Computed values

HSE predicts that substitutional Rh on the Bi site (RhBi) in rhombohedral bismuth iron oxide (space group No. 161) (1 in every 8 substituted) has a calculated widest gap near the Fermi level of 3.080 eV, a calculated gap between filled and empty levels of 3.080 eV, a net spin moment of the cell of 0.000 μB and a largest spin moment on one atom of 4.074 μB.
MS0 gives Hf substituting for Zn (site 2 of 8) in ZnS (space group P3m1) (1 in 24) (remark: doubtful: the moment doesn't fit the electron count, so bands are partly filled on this k-mesh) a calculated widest gap near the Fermi level of 2.532 eV and a calculated gap between filled and empty levels of 0.000 eV. Experiment gives undoped ZnS (sphalerite, F-43m) a band gap of 3.67 eV.
GGA-PBEsol predicts that substitutional Te on the Ge site (TeGe) (4-fold site) in titanite-type CaGe₂O₅ (space group No. 15) (1 in every 8 substituted) has a calculated widest gap near the Fermi level of 1.999 eV and a calculated gap between filled and empty levels of 1.999 eV.
DD-r2SCANH gives a neutral O vacancy (site 2 of 4) in CaPbSn2O6 (space group Amm2) (30-atom cell) a calculated widest gap near the Fermi level of 3.310 eV and a calculated gap between filled and empty levels of 3.310 eV.
B1WC gives substitutional Fe on the Zn site (FeZn) in zinc metasilicate ilmenite (1 in every 8 substituted) (remark: doubtful) a calculated widest gap near the Fermi level of 3.059 eV.
HSE gives a neutral Se self-interstitial (Seᵢ) in Pb₃Cd₃S₅Se (space group No. 1) (supercell size: 24 atoms) a calculated widest gap near the Fermi level of 1.612 eV and a calculated gap between filled and empty levels of 1.612 eV.
GW (G0W0 from r2SCAN) gives substitutional Bi on the Mg site (BiMg) (site 2 of 2) in magnesium monosulfide (space group No. 59) (1 in every 24 substituted) a calculated widest gap near the Fermi level of 2.031 eV and a calculated gap between filled and empty levels of 2.031 eV.
HSE predicts that a neutral Sn vacancy in SrSnGeO5 (space group C2/c) (32-atom cell) has a calculated widest gap near the Fermi level of 1.632 eV, a calculated gap between filled and empty levels of 1.359 eV, a net spin moment of the cell of 4 μB and a largest spin moment on one atom of 1.142 μB.